First-principles data

r2SCAN gives RbRhO2 [R-3m, no. 166] a lattice constant a of 3.243 Å, a lattice constant c of 17.87 Å, a density of 6.742 g/cm³ and a mean distance to the nearest neighbour of 2.264 Å.
HSE06 predicts that CsPbBr3 (cesium lead bromide) [Cmcm, no. 63] (ε_biax = +1.2% in the (010) plane) has a calculated smallest direct gap of 3.635 eV.